Calculated properties

r2SCAN+rVV10 on rescaled rev-vdW-DF2 geometries gives N in place of one Mo atom 1.1 Å below the Si-terminated tetragonal MoSi2(112) surface (N relaxes off the site) (remark: the same calculation in rev-vdW-DF2 missed its lab check on pure metals) an E_subst for N replacing Mo, with μ(N) = E(NH3, gas) − (3/2)E(H2, gas) and μ(Mo) = E(solid Mo) per atom of 3.22 eV and an energy change on moving the impurity to this site from an equivalent site 5.0 Å below the surface of -2.09 eV.
rev-vdW-DF2 gives Sb in place of one Mo atom 4.4 Å below the Mo(110) surface (remark: this method missed its lab check on pure metals) an E_subst for Sb replacing Mo, with μ(Sb) = E(SbH3, gas) − (3/2)E(H2, gas) and μ(Mo) = E(solid Mo) per atom of -0.66 eV.
r2SCAN+rVV10 on rescaled rev-vdW-DF2 geometries gives substitutional P at a site 1.8 Å below the Rh(100) surface (remark: the same calculation in rev-vdW-DF2 missed its lab check on pure metals; metastable, as the impurity lies lower away from the site) an E_subst for P replacing Rh, with μ(P) = E(PH3, gas) − (3/2)E(H2, gas) and μ(Rh) = E(solid Rh) per atom of -0.75 eV and an energy change on moving the impurity to this site from an equivalent site 3.7 Å below the surface of -0.51 eV.